Calculated properties

bare Co(0001), C atom (bonded to 2 H and 2 C; one of 2 alike) of intact adsorbed BuSH, coverage 1.19 per nm² by r²SCAN ΔSCF on r²SCAN+rVV10 geometries (remark: not checked against measurements; at best metastable, as a reacted form is lower; the hole is probably overscreened in this small cell) -> core-level C 1s binding-energy shift (relative to C bonded to 2 H and 2 C in gaseous BuSH, the lower in binding energy of 2 such, after adding the adsorbate-free surface's work function) -0.60 eV, initial-state part of the C 1s shift (relative to C bonded to 2 H and 2 C in gaseous BuSH, the lower in binding energy of 2 such, after adding the adsorbate-free surface's work function) 1.05 eV, final-state (screening) part of the C 1s shift (relative to C bonded to 2 H and 2 C in gaseous BuSH, the lower in binding energy of 2 such, after adding the adsorbate-free surface's work function) -1.65 eV
hydroxylated m-ZrO2(-111) slab with 4.5 bridge-bonded OH per nm² of surface, C atom (bonded to 3 H and N; the higher in binding energy of 2 such) of intact adsorbed 1,3-dimethylimidazol-2-ylidene, adsorption density 0.75 nm⁻² by PBEsol ΔSCF on r²SCAN+rVV10 geometries (remark: not checked against measurements; a bond of the surface opens) -> core-level C 1s binding-energy shift (relative to C bonded to 3 H and N in gaseous IMe) -0.39 eV
surface-hydroxylated (0001) α-Al2O3 (areal density of bridging OH = 15.3 nm⁻²), C atom (in C4H10Ga; bonded to 3 H and C; one of 2 alike) of the adsorbed product of the step O-H* + GaEt3 → O-GaEt2* + C2H6, adsorption density 0.73 nm⁻² by r²SCAN ΔSCF on r²SCAN+rVV10 geometries (remark: not checked against measurements; the product may have lower forms) -> BE(C 1s) − BE(C 1s of C bonded to 3 H and C in gaseous GaEt3) -1.22 eV, initial-state part of the C 1s shift (relative to C bonded to 3 H and C in gaseous GaEt3) -0.40 eV
clean (100)-oriented TiN surface, C atom (in C5H5; bonded to H and 2 C; C-C 1.41 Å) of reacted NiCp2 (split into C5H5Ni (on N) and C5H5 (on Ti)), adsorption density 0.86 nm⁻² by RPBE ΔSCF on r²SCAN+rVV10 geometries (remark: not checked against measurements; other products may be lower) -> XPS chemical shift of C 1s vs. C bonded to 4 H in CH4(g) (adsorbate-free surface work function added) -4.04 eV
hydroxylated (0001) slab of wurtzite ZnO (bridging OH: 5.6 nm⁻²), C atom (bonded to O and 2 C, and to O of the surface) of intact adsorbed acetylacetone (enol), adsorption density 0.92 nm⁻² by PBEsol ΔSCF on r²SCAN+rVV10 geometries (remark: not checked against measurements; the slab has an unscreened polarization field; at best metastable, as a reacted form is lower; a bond of the surface opens) -> shift in carbon 1s binding energy from that of carbon bonded to O and 2 C in gaseous acetylacetone at heavy-atom distances of 1.31, 1.38 and 1.49 Å -1.81 eV
clean (10-10)-oriented AlN surface, C atom (bonded to H and 2 C; C-C 1.39 to 1.40 Å) of adsorbed HfCp(NMe2)3 (with a ligand detached from its metal), adsorption density 0.59 nm⁻² by PBEsol ΔSCF on r²SCAN+rVV10 geometries (remark: not checked against measurements; partly dissociated, with a bond stretched by over 18%; at best metastable, as a reacted form is lower) -> BE(C 1s) − BE(C 1s of C bonded to H, 2 C and Hf in gaseous HfCp(NMe2)3) -0.72 eV
bare Mo(110), C atom (in C2H6NSi; bonded to 3 H and N; one of 2 alike) of reacted SiH3(NMe2) (split into C2H6NSi (on Mo) and 3 × H (on Mo)), coverage 0.89 per nm² by PBEsol ΔSCF on r²SCAN+rVV10 geometries (remark: not checked against measurements; other products may be lower; the hole is probably overscreened in this small cell; a charge-transfer final state, so the main line may lie higher) -> core-level C 1s binding-energy shift (relative to C bonded to 3 H and N in gaseous SiH3(NMe2), after adding the adsorbate-free surface's work function) -1.06 eV
Ir(111), with a quarter layer of O in fcc hollows (2×2), C atom (bonded to 3 H and Si; one of 3 alike) of intact adsorbed SiMe3F, coverage 0.98 per nm² by RPBE ΔSCF on r²SCAN+rVV10 geometries (remark: not checked against measurements; the hole is probably overscreened in this small cell) -> core-level C 1s binding-energy shift (relative to C bonded to 3 H and Si in gaseous SiMe3F, after adding the adsorbate-free surface's work function) -0.52 eV
amorphous SiO2 slab with 2.1 –OSiMe3/nm² and 2.1 OH/nm² on its surface, C atom (in C5H9N2, which has no bond to the surface; bonded to H, C and N; one of 2 alike) of reacted 1,3-dimethylimidazol-2-ylidene (turned into C5H9N2 (with H from the slab, with no bond to the surface)), adsorption density 0.69 nm⁻² by PBEsol ΔSCF on r²SCAN+rVV10 geometries (remark: not checked against measurements; one small patch, and a learned potential made the glass; the surface is metastable, as it has a lower form; other products may be lower) -> core-level C 1s binding-energy shift (relative to C bonded to H, C and N in gaseous IMe) 0.80 eV
amorphous HfO2 with 6.7 OH per nm², C atom (in C8H25HfN4; bonded to 3 H and N; one of 8 alike) of reacted Hf(NMe2)4 (turned into C8H25HfN4 (with H from the slab, on Hf and O)), coverage 0.84 per nm² by HSE06 ΔSCF on r²SCAN+rVV10 geometries (remark: not checked against measurements; one small patch, and a learned potential made the glass; other products may be lower) -> core-level C 1s binding-energy shift relative to C bonded to 3 H and N in gaseous Hf(NMe2)4, a mean over 8 such atoms -0.58 eV
hydroxylated bixbyite Y2O3(111), with 3.1 bridging OH per nm², C atom (in C2F3O2; bonded to 3 F and C) of the adsorbed product of the step OH* + CF3COOH → O2CCF3* + H2O, coverage 0.52 per nm² by r²SCAN ΔSCF on r²SCAN+rVV10 geometries (remark: not checked against measurements; the product may have lower forms; less sure, as electrons probably drifted into a level that the hole pulls down) -> C 1s core-level shift with respect to C bound to 3 F and another C in gaseous CF3COOH -2.01 eV, C 1s BE shift due to final-state effects (ref. C bound to 3 F and C in CF3COOH vapour) -1.46 eV
pristine (001) facet of C54-type TiSi2, C atom (bonded to 3 H and C; one of 3 alike) of intact adsorbed SiH3(NiPr2), adsorption density 0.64 nm⁻² by PBEsol ΔSCF on r²SCAN+rVV10 geometries (remark: not checked against measurements; the thin slab distorts; the surface is metastable, as it has a lower form; a bond of the surface opens; the hole is probably overscreened in this small cell; a charge-transfer final state, so the main line may lie higher) -> C 1s binding energy shift with respect to C bound to 3 H and another C in gaseous SiH3(NiPr2) (adsorbate-free surface's work function added) -1.48 eV
SiO2 on 4H-SiC(11-20), C atom (bonded to 1 H at 1.09 Å and 3 Si at 1.85 to 1.88 Å; bonded to the added H; 2.2 Å into the 4H-SiC from the interface) at a Si vacancy with added 2 H (charge -1; spin moment 1 μB; 2.1 Å into the 4H-SiC from the interface) in a stack by HSE06 ΔSCF (remark: atoms' shifts narrowly missed their lab check; one small model of the interface; the mean of any spin-split line) -> C 1s BE shift vs. the same atom without the defect -0.63 eV
amorphous Si3N4 with 4.3 NH2 and 4.3 NH per nm², C atom (in a molecule with no bond to the surface; bonded to H, 2 C and Ru; one of 8 alike) of intact adsorbed Ru(EtCp)2, coverage 0.86 per nm² by r²SCAN ΔSCF on r²SCAN+rVV10 geometries (remark: not checked against measurements; one small patch, and a learned potential made the glass; the surface is metastable, as it has a lower form) -> core-level C 1s binding-energy shift (relative to C bonded to H, 2 C and Ru in gaseous Ru(EtCp)2, a mean over 8 such atoms) -0.90 eV, initial-state part of the C 1s shift (relative to C bonded to H, 2 C and Ru in gaseous Ru(EtCp)2, a mean over 8 such atoms) -0.13 eV, final-state (screening) part of the C 1s shift (relative to C bonded to H, 2 C and Ru in gaseous Ru(EtCp)2, a mean over 8 such atoms) -0.77 eV
clean (10-10)-oriented GaN surface, C atom (in C2H6N; bonded to 3 H and N; one of 2 alike) of reacted SiH(NMe2)3 (split into C4H13N2Si (on Ga and N) and C2H6N (on Ga)), adsorption density 1.01 nm⁻² by r²SCAN ΔSCF on r²SCAN+rVV10 geometries (remark: not checked against measurements; other products may be lower) -> shift in carbon 1s binding energy from that of carbon bonded to 3 H and N in tris(dimethylamino)silane vapour -0.99 eV, initial-state contribution to ΔE_B(C 1s), referenced to the C site with one N and 3 H neighbors in HSi[N(CH3)2]3(g) 0.50 eV, ΔE_FS, final-state part of the C 1s CLS referenced to C bound to 3 H and N in gaseous HSi(NMe2)3 -1.49 eV
bare Ti(0001), C atom (in CO; bonded to O, and to 3 Ti of the surface) of reacted Mo(CO)6 (split into C4MoO4 (on Ti), C (on Ti), O (on Ti) and CO (on Ti)), coverage 0.84 per nm² by PBEsol ΔSCF on r²SCAN+rVV10 geometries (remark: not checked against measurements; other products may be lower) -> C 1s core-level shift (work function of the adsorbate-free surface added) with respect to C bound to O and Mo in gaseous molybdenum hexacarbonyl -4.94 eV